DFT results

Calculations on La$_2$ThTiO$_7$ in Cmcm with HSE06 yield a mean atomic volume of 14 Å³ per atom.